compound & case & functional & remark & result \\
\hline
gas-phase reaction Nb(OEt)5 + H2 → NbH(OEt)4 + EtOH & - & ωB97M(2)//PBE0-D3(BJ) & not checked against measurements; the saddle lies below the separated products & one-step enthalpic barrier at 298 K, measured from the isolated reactants 110.4 kJ mol⁻¹ \\
gas-phase reaction AsH2(NEtMe) → AsH + HNEtMe & - & ωB97M(2)//PBE0-D3(BJ) & not checked against measurements; the products need a change of spin & enthalpy of activation, ΔH‡, at T = 298 K for one step 174.1 kJ mol⁻¹ \\
gas-phase reaction AlH2(CH3) → Al(CH3) + H2 & - & ωB97M-V//PBE0-D3(BJ) & this method missed its lab check on main-group barriers & ΔH‡ at 298 K for one step 285.6 kJ mol⁻¹ \\
the gas-phase reaction SiHMe(OEt)2 → SiHMe(OH)(OEt) + C2H4 & - & CCSD(T)//PBE0-D3(BJ) & not checked against measurements & enthalpy of activation, ΔH‡, at T = 298 K for one step 266.1 kJ mol⁻¹ \\
insertion reaction SiH2Cl2 + SiF2 → SiHCl2SiHF2 in the gas phase & - & ωB97M-V//ωB97X-D3(BJ) & this method missed its lab check on activation energies & enthalpy of activation at 298 K (singlet pathway, from separated reactants) 119.4 kJ mol⁻¹ \\
gas-phase reaction Hf(CH3)2Cp2 + Si(OH)(OSiH3)3 → Hf(OSi(OSiH3)3)(CH3)Cp2 + CH4 & second reactant: a molecular model of a lone silanol; surface modeled: silica & PW6B95-D3(BJ)//ωB97X-D3(BJ) & not checked against measurements & enthalpy of activation at 298 K (singlet pathway, from separated reactants) -8.8 kJ mol⁻¹ \\
the gas-phase protolysis Ir(CH2CHCH2)(CO)3 + N2H4 → Ir(NH2NH)(CO)3 + CH3CHCH2 & - & ωB97M-V//ωB97X-D3(BJ) & this method missed its lab check on activation energies & enthalpy of activation at 298 K (singlet pathway, from separated reactants) 71.6 kJ mol⁻¹ \\
gas-phase oxidative addition MoCp2 + SiH2Cl2 → MoH(SiHCl2)Cp2 & - & r2SCAN-D4//ωB97X-D3(BJ) & the same calculation in ωB97M-V missed its lab check on activation energies & 298 K activation enthalpy for the triplet channel measured from the separated-reactant asymptote -9.3 kJ mol⁻¹ \\
gas-phase reaction ScEt3 + H2O → ScEt2(OH) + C2H6 & - & ωB97M(2)//PBE0-D3(BJ) & not checked against measurements; the reactants first form a complex; the barrier from the reactants' complex may be much higher & one-step enthalpic barrier at 298 K, measured from the isolated reactants -77.0 kJ mol⁻¹ \\
the gas-phase protolysis AlH(CH3)2 + N2H4 → AlH(NH2NH)(CH3) + CH4 & - & PW6B95-D3(BJ)//ωB97X-D3(BJ) & the same calculation in ωB97M-V missed its lab check on activation energies & enthalpy of activation at 298 K (singlet pathway, from separated reactants) 14.7 kJ mol⁻¹ \\
the gas-phase reaction HF + Si(OCH3)(OSiH3)3 → CH3OH + SiF(OSiH3)3 & second reactant: a molecular model of a methoxy group; surface modeled: silica & ωB97M-V//ωB97X-D3(BJ) & not checked against measurements & enthalpy of activation at 298 K (singlet pathway, from separated reactants) 44.2 kJ mol⁻¹ \\
gas-phase reaction Si2H6 + HF → SiH2(SiH3)F + H2 & - & PBE0-D3(BJ) & not checked against measurements; the barrier from the reactants' complex may be much higher & one-step enthalpic barrier at 298 K, measured from the isolated reactants 123.9 kJ mol⁻¹; ΔS_act at 298 K, 1 bar (one step, reactants at infinite separation) -117 J/(mol K) \\
gas-phase reaction Al(CH3)3 + cyclo[NHSiH2NHSiH2] → Al(NHSiH2NHSiH2CH3)(CH3)2 & second reactant: a molecular model of a silazane ring of two Si; surface modeled: silicon nitride & CCSD(T)//ωB97X-D3(BJ) & not checked against measurements; a structure keeps a stray imaginary mode & enthalpy of activation at 298 K (singlet pathway, from separated reactants) -27.2 kJ mol⁻¹ \\
gas-phase reaction TiMe4 + H2O → TiMe3(OH) + CH4 & - & PBE0-D3(BJ) & not checked against measurements; the barrier from the reactants' complex may be much higher & one-step enthalpic barrier at 298 K, measured from the isolated reactants 5.0 kJ mol⁻¹; ΔS_act at 298 K, 1 bar (one step, reactants at infinite separation) -154 J/(mol K) \\
Al(CH3)2Cl + SiH4 → Al(SiH3)(CH3)2 + HCl (silylation, gas phase) & - & PBE0-D3(BJ)//ωB97X-D3(BJ) & not checked against measurements; the saddle lies below the separated products & enthalpy of activation at 298 K (singlet pathway, from separated reactants) 141.1 kJ mol⁻¹ \\
the gas-phase ligand exchange SiHCl3 + BCl3 → SiCl4 + BHCl2 & - & CCSD(T)//ωB97X-D3(BJ) & not checked against measurements & enthalpy of activation at 298 K (singlet pathway, from separated reactants) 122.3 kJ mol⁻¹ \\